Simulation summary

Within PBE0-D3(BJ)//ωB97X-D3(BJ), the gas-phase dissociative electron attachment e⁻ + RuOF3 → RuF3⁻ + O (remark: not checked against measurements) is found to have a thermochemical threshold energy at 0 K of 1.03 eV.
Within B2GP-PLYP-D3(BJ)//ωB97X-D3(BJ), gas-phase negative ion formation via e⁻ + Hf(O)H2 → HfH2 + O⁻ (remark: not checked against measurements) is found to have a thermochemical threshold energy at 0 K of 6.68 eV.
the gas-phase dissociative ionization e⁻ + GaMe(NHMe) → GaMe⁺ + NHMe + 2 e⁻ was studied in CCSD(T)//ωB97X-D3(BJ) (remark: not checked against measurements), where its thermochemical threshold energy at 0 K equals 9.73 eV.
the gas-phase dissociative electron attachment e⁻ + TaCl(NMe2) → TaCl⁻ + NMe2 was studied in CCSD(T)//ωB97X-D3(BJ) (remark: not checked against measurements; a ground state's spin is unsure), where its thermochemical threshold energy at 0 K equals 3.14 eV.
the gas-phase dissociative ionization e⁻ + CH2OMe → OCH3 + CH2⁺ + 2 e⁻ (parent molecule: methoxymethyl radical) was studied in CCSD(T)//ωB97X-D3(BJ) (remark: not checked against measurements), where its thermochemical threshold energy at 0 K equals 14.48 eV.
InCl2⁻ formation by electron attachment to gas-phase InFCl2 with loss of a neutral fluorine atom was studied in CCSD(T)//ωB97X-D3(BJ) (remark: not checked against measurements), where its thermochemical threshold energy at 0 K equals 1.18 eV.
the gas-phase dissociative ionization e⁻ + GaHMeCl → GaMeCl + H⁺ + 2 e⁻ was studied in ωB97M-V//ωB97X-D3(BJ) (remark: not checked against measurements), where its thermochemical threshold energy at 0 K equals 16.76 eV.
the gas-phase ion-pair formation e⁻ + Pd(allyl)(NH2) → Pd(NH2)⁻ + allyl⁺ + e⁻ was studied in B2GP-PLYP-D3(BJ)//ωB97X-D3(BJ) (remark: not checked against measurements), where its thermochemical threshold energy at 0 K equals 9.64 eV.
Within ωB97M-V//ωB97X-D3(BJ), the ionizing electron–Al(SiH3)3 collision producing Al(SiH3)2 + SiH3⁺ + 2e in the gas phase (remark: not checked against measurements) is found to have a thermochemical threshold energy at 0 K of 10.87 eV.
the gas-phase dissociative electron attachment e⁻ + SiF2(NEt2) → SiF2 + NEt2⁻ was studied in r²SCAN-D4//ωB97X-D3(BJ) (remark: not checked against measurements), where its thermochemical threshold energy at 0 K equals 1.52 eV.
the reaction RhOI(g) + e⁻ → RhO⁺(g) + I(g) + 2e⁻ was studied in r²SCAN-D4//ωB97X-D3(BJ) (remark: not checked against measurements), where its thermochemical threshold energy at 0 K equals 11.36 eV.
Within ωB97M-V//ωB97X-D3(BJ), the gas-phase ion-pair formation e⁻ + Ni(EtCp)H → NiH⁺ + EtCp⁻ + e⁻ (remark: not checked against measurements) is found to have a thermochemical threshold energy at 0 K of 9.59 eV.
the reaction TaH2Cl(g) + e⁻ → TaH2⁺(g) + Cl(g) + 2e⁻ was studied in r²SCAN-D4//ωB97X-D3(BJ) (remark: not checked against measurements), where its thermochemical threshold energy at 0 K equals 12.75 eV.
Within r²SCAN-D4//ωB97X-D3(BJ), the gas-phase dissociative electron attachment e⁻ + Nb(NtBu)H → Nb(NtBu)⁻ + H (remark: not checked against measurements) is found to have a thermochemical threshold energy at 0 K of 2.07 eV.
Within ωB97M-V//ωB97X-D3(BJ), e + SnH2(OH)2 → OH + SnH2(OH)+ + 2e (dissociative ionization, gas phase) (remark: not checked against measurements) is found to have a thermochemical threshold energy at 0 K of 11.38 eV.
the gas-phase dissociative ionization e⁻ + Ge(OEt) → Ge⁺ + OEt + 2 e⁻ was studied in PBE0-D3(BJ)//ωB97X-D3(BJ) (remark: not checked against measurements; a structure keeps a stray imaginary mode), where its thermochemical threshold energy at 0 K equals 11.36 eV.
the ionizing electron–SbCl2(SH) collision producing SbCl2 + SH⁺ + 2e in the gas phase was studied in PBE0-D3(BJ)//ωB97X-D3(BJ) (remark: not checked against measurements), where its thermochemical threshold energy at 0 K equals 12.94 eV.
the gas-phase ion-pair formation e⁻ + B(SiMe3)Cl2 → BCl2⁻ + SiMe3⁺ + e⁻ was studied in CCSD(T)//ωB97X-D3(BJ) (remark: not checked against measurements), where its thermochemical threshold energy at 0 K equals 8.69 eV.
the gas-phase dissociative ionization e⁻ + InCl3(NH3) → InCl2(NH3) + Cl⁺ + 2 e⁻ was studied in CCSD(T)//ωB97X-D3(BJ) (remark: not checked against measurements), where its thermochemical threshold energy at 0 K equals 16.93 eV.
the gas-phase dissociative ionization e⁻ + GeMe3(CH2Ph) → GeMe3⁺ + CH2Ph + 2 e⁻ was studied in r²SCAN-D4//ωB97X-D3(BJ) (remark: not checked against measurements), where its thermochemical threshold energy at 0 K equals 9.04 eV.
Within PBE0-D3(BJ)//ωB97X-D3(BJ), the gas-phase DEA channel SeCl(NCO) + e⁻ → SeCl⁻ + NCO (remark: not checked against measurements) is found to have a thermochemical threshold energy at 0 K of 0.16 eV.
the gas-phase ion-pair dissociation e⁻ + AsHF → AsH⁺ + F⁻ + e⁻ was studied in PBE0-D3(BJ)//ωB97X-D3(BJ) (remark: not checked against measurements), where its thermochemical threshold energy at 0 K equals 10.55 eV.
the gas-phase ion-pair formation e⁻ + CuCp(CO) → Cu(CO)⁺ + Cp⁻ + e⁻ was studied in B2GP-PLYP-D3(BJ)//ωB97X-D3(BJ) (remark: not checked against measurements), where its thermochemical threshold energy at 0 K equals 8.83 eV.
Within ωB97M-V//ωB97X-D3(BJ), non-resonant production of the fragment ion pair Ba⁺ + OH⁻ by electron impact on gaseous Ba(OH) (remark: not checked against measurements) is found to have a thermochemical threshold energy at 0 K of 7.94 eV.
the reaction Pd(CO)(g) + e⁻ → Pd⁻(g) + CO(g) was studied in ωB97M-V//ωB97X-D3(BJ) (remark: not checked against measurements), where its thermochemical threshold energy at 0 K equals 1.32 eV.
Within CCSD(T)//ωB97X-D3(BJ), the gas-phase dissociative ionization e⁻ + SnEt2 → SnEt⁺ + C2H5 + 2 e⁻ (remark: not checked against measurements) is found to have a thermochemical threshold energy at 0 K of 8.90 eV.
the gas-phase ion-pair formation e⁻ + AsFCl2 → AsFCl⁺ + Cl⁻ + e⁻ was studied in r²SCAN-D4//ωB97X-D3(BJ) (remark: not checked against measurements), where its thermochemical threshold energy at 0 K equals 8.64 eV.
Within B2GP-PLYP-D3(BJ)//ωB97X-D3(BJ), the gas-phase dissociative ionization e⁻ + AlMe(OSiMe3) → AlMe⁺ + OSiMe3 + 2 e⁻ (remark: not checked against measurements) is found to have a thermochemical threshold energy at 0 K of 12.02 eV.
the gas-phase dissociative electron attachment e⁻ + HCOOMe → OCH3 + HCO⁻ (parent molecule: methyl formate) was studied in r²SCAN-D4//ωB97X-D3(BJ) (remark: not checked against measurements), where its thermochemical threshold energy at 0 K equals 3.82 eV.
the gas-phase dissociative electron attachment e⁻ + Ta(NMe2)4 → Ta(NMe2)3 + NMe2⁻ was studied in r²SCAN-D4//ωB97X-D3(BJ) (remark: not checked against measurements), where its thermochemical threshold energy at 0 K equals 3.05 eV.
Within r²SCAN-D4//ωB97X-D3(BJ), the gas-phase dissociative electron attachment e⁻ + AlMe2Cl → AlMe2 + Cl⁻ (remark: not checked against measurements) is found to have a thermochemical threshold energy at 0 K of 1.63 eV.
the gas-phase dissociative electron attachment e⁻ + SeEtF → SeF⁻ + C2H5 was studied in ωB97M-V//ωB97X-D3(BJ) (remark: not checked against measurements), where its thermochemical threshold energy at 0 K equals 0.46 eV.